Calculated properties

1. triclinic Tl5VO5 [P1], no spin: r2SCAN+rVV10 bulk modulus 27 GPa